{"formula": "delafossite CuInO2", "sg": "R-3m", "xc": "HSE06", "theoretical widest band gap in the vicinity of the Fermi level [eV]": 1.716, "theoretical E_LUMO − E_HOMO [eV]": 1.716}